r2SCAN gives a Rh-on-Mg substitution in magnesium zinc selenide MgZn₃Se₄ [#215] (ordered alloy) (remark: the spin is unsure) a local moment on the Rh atom (charge 0, in its PAW sphere) of 1.90 μB and a local moment on the Rh atom (charge -1, in its PAW sphere) of 1.46 μB.